r2SCAN run on phenakite (Be₂SiO₄) finished: electrons per atom (filled shells, Si 3p) = 0.9, band centre from the valence band top (filled shells, Si 3p) = -4.59 eV, electrons per atom (filled shells, O 2p) = 5.1, band centre from the valence band top (filled shells, O 2p) = -3.08 eV